Calculated properties

DFT-r2SCAN gives Zr2Pd3Au3 (space group R32) an absorption of a small sphere in water (400 to 700 nm) of 11 μm²/μm³ and an absorption of a small sphere in water (700 to 1350 nm) of 2.3 μm²/μm³. DFT-r2SCAN predicts that Ta3VB8 (space group P6/mmm) has an absorption of a small sphere in water (400 to 700 nm) of 20 μm²/μm³ and an absorption of a small sphere in water (700 to 1350 nm) of 2.7 μm²/μm³. r2SCAN+rVV10 gives RbKAu2Te2 (space group P-3m1) an absorption of a small sphere in water (400 to 700 nm) of 6.1 μm²/μm³ and an absorption of a small sphere in water (700 to 1350 nm) of 4.9 μm²/μm³. DFT-r2SCAN predicts that Sr2PtAu3Zn4 (space group P-4m2) has an absorption of a small sphere in water (400 to 700 nm) of 24 μm²/μm³ and an absorption of a small sphere in water (700 to 1350 nm) of 4.3 μm²/μm³. DFT-r2SCAN gives LaMg4Co (space group Pmma) an absorption of a small sphere in water (400 to 700 nm) of 18 μm²/μm³ and an absorption of a small sphere in water (700 to 1350 nm) of 5.4 μm²/μm³. DFT-r2SCAN gives Sr2PtAg (space group P21/m) an absorption of a small sphere in water (400 to 700 nm) of 24 μm²/μm³ and an absorption of a small sphere in water (700 to 1350 nm) of 9.6 μm²/μm³. DFT-r2SCAN gives YRh4Sn (space group F-43m) an absorption of a small sphere in water (400 to 700 nm) of 15 μm²/μm³ and an absorption of a small sphere in water (700 to 1350 nm) of 3.0 μm²/μm³. r2SCAN+rVV10 predicts that Ba2Zn (space group I4/mmm) has an absorption of a small sphere in water (400 to 700 nm) of 37 μm²/μm³ and an absorption of a small sphere in water (700 to 1350 nm) of 7.6 μm²/μm³. DFT-r2SCAN predicts that La6Zn5 (space group Immm) has an absorption of a small sphere in water (400 to 700 nm) of 20 μm²/μm³ and an absorption of a small sphere in water (700 to 1350 nm) of 5.2 μm²/μm³. DFT-r2SCAN gives V6WMn2 (space group C2/m) an absorption of a small sphere in water (400 to 700 nm) of 9.5 μm²/μm³ and an absorption of a small sphere in water (700 to 1350 nm) of 3.8 μm²/μm³. DFT-r2SCAN predicts that VFeNi2 (space group P4/mmm) has an absorption of a small sphere in water (400 to 700 nm) of 8.5 μm²/μm³ and an absorption of a small sphere in water (700 to 1350 nm) of 2.5 μm²/μm³. DFT-r2SCAN predicts that Ca4MgGa2 (space group R-3m) has an absorption of a small sphere in water (400 to 700 nm) of 20 μm²/μm³ and an absorption of a small sphere in water (700 to 1350 nm) of 7.3 μm²/μm³.